formula	system	method	remark	result
gas-phase reaction Ga(OtBu)3 + H2O → Ga(OH)(OtBu)2 + tBuOH	-	ωB97M(2)//PBE0-D3(BJ)	not checked against measurements	reaction enthalpy at 298 K 6.9 kJ/mol
amorphous In-Ga-O with In:Ga = 1:5	O atom (bonded to 3 Ga; 2.79 Å from the defect) at an O vacancy holding one H (charge -1; as H on metal; the missing O was bonded to 3 Ga; nearest metals Ga at 1.9 Å, Ga at 2.0 Å, Ga at 2.6 Å, Ga at 3.2 Å and Ga at 3.4 Å)	HSE06 on r2SCAN geometries	such values missed their lab check; a learned potential made the glass; metals trap two of the electrons, and in HSE06 such forms are almost never as stable as charge +1	quadrupole coupling C_Q of ¹⁷O 5.63 MHz
ZnO (wurtzite), Mg content 8.33% of cation sites	unstressed, disorder represented by a single Zn44Mg4O48 quasirandom cell	DFT (LDA)	not checked against measurements	electromechanical coupling kt² 8.4 %
free-standing rutile (P42/mnm) TiO2(110) slab with 4 cation layers	2×1 supercell, 2 HF adsorbed on each surface per 38 Å² cell	r2SCAN+rVV10	not checked against measurements	change from the bulk in the spacing between cation layers 1 and 2 (counted from the surface, mean of both faces) 0.5 %; change from the bulk in the spacing between cation layers 2 and 3 (counted from the surface, mean of both faces) 0.8 %